PtNi₂CuGa₄ (P4mm, #99)
functional: GGA-PBEsol
B_0: 158 GPa

ZrTiGe₂Se₂ (P4mm, #99), keeping the ZrTiSi₂Se₂ lattice
functional: GGA-PBEsol
B_0: 142 GPa

CoNi₂Ge (P4/mmm, #123)
functional: DFT-LDA
B_0: 243 GPa

NbRu₂RhAl₂ (P4mm, #99)
functional: PET-OMat-S (machine-learned potential)
B_0: 197 GPa

Pt₂PbGe₂ (P6₃/mmc, #194)
functional: GGA-PBEsol
B_0: 120 GPa

In₃Ga₂Sb₅ (C2/m, #12)
functional: PET-MAD-S 1.6 (machine-learned potential)
B_0: 53 GPa

YSc₂In₂N₅ (C2/c, #15)
functional: MACE-MPA-0 (machine-learned potential)
B_0: 173 GPa

lithium hexafluoroplumbate (P321, #150)
functional: PET-MAD-S 1.6 (machine-learned potential)
B_0: 43 GPa

Al2SbBi (P-4m2), on the lattice of Ga2SbBi
functional: GGA-PBEsol
B_0: 52 GPa

CrPt₃ (I4/mmm, #139)
functional: SevenNet-l3i5 (machine-learned potential)
B_0: 233 GPa

Ga7N5P2 (R3m)
functional: PET-OMat-S (machine-learned potential)
B_0: 121 GPa

Mg4Se2STe (I-42m)
functional: PET-OMat-S (machine-learned potential)
B_0: 46 GPa

CdPb₂SnS₄ (C2/m, #12), keeping the MgPb₂SnS₄ lattice
functional: GGA-PBEsol
B_0: 70 GPa

ZnMn₂GeO₆ (R3, #146)
functional: PET-OMat-S (machine-learned potential)
B_0: 140 GPa

Sn2BO3Br (P321)
functional: MACE-MPA-0 (machine-learned potential)
B_0: 30 GPa

Fe₇Mn (Cmmm, #65)
functional: MACE-MPA-0 (machine-learned potential)
B_0: 165 GPa

K2RuO2F4 (C2/m)
functional: MACE-MPA-0 (machine-learned potential)
B_0: 24 GPa

YPtSn (F4̄3m, #216)
functional: MACE-MPA-0 (machine-learned potential)
B_0: 62 GPa

Ge₅S₂SeTe₂ (R3̄m, #166)
functional: PET-MAD-S 1.6 (machine-learned potential)
B_0: 57 GPa

GeP (P-3m1)
functional: rev-vdW-DF2
B_0: 43 GPa

Bi2GeN (P63/mmc)
functional: MACE-MPA-0 (machine-learned potential)
B_0: 79 GPa

Ca₂Pt₂Hg (Immm, #71), keeping the Ca₂Pt₂Zn lattice
functional: r2SCAN meta-GGA
B_0: 118 GPa

V2WFe (Fm-3m)
functional: r2SCAN meta-GGA
B_0: 250 GPa

IrAg7 (Fm-3m), on the lattice of IrPd7
functional: r2SCAN meta-GGA
B_0: 243 GPa